Calculated properties

compound; symmetry; system; method; result; measured
Ni6SbAs; Cmmm, No. 65; -; DFT (PBEsol); "density of states within about 0.2 eV of the Fermi level 0.847 states/eV per atom; shear modulus (Hill average) 42.45 GPa; Young's modulus (Hill average) 118.8 GPa; Poisson's ratio (Hill average) 0.400; longitudinal speed of sound in a polycrystal 5.127 km/s; transverse speed of sound in a polycrystal 2.095 km/s"; -
RbBC; P6_3/mmc, No. 194; -; DFT-LDA; volume 12.2 Å³ per atom; -
Ga4SbAsBi2; I-4, No. 82; -; DFT-LDA; calculated band gap 0.00 eV; -
L12 AuNi3; -; -; r2SCAN+SOC; net moment 0.49 μB per atom; Ni0.75Au0.25 (alloy, Fm-3m): saturation moment per atom = 0.32 μB (quenched solid solution, from saturation magnetisation extrapolated to 0 K)
Pd3In; Pm-3m; +2% uniaxial strain along [001]; DFT-LDA; volume 15.2 Å³ per atom; -
GaAl3BAs5; R3m; -0.75% biaxial strain in the (0001) plane; DFT (PBEsol); volume 20.7 Å³ per atom; -
L12 Ni3Fe; Pm-3m; -; PBEsol+DMFT; "largest lasting moment of a d shell in the paramagnet 2.565 μB; largest instantaneous moment of a d shell 2.774 μB"; -
cubic zinc telluride; -; -; r2SCAN meta-GGA; static permittivity 10.5; static permittivity = 10 (298 K, unclamped)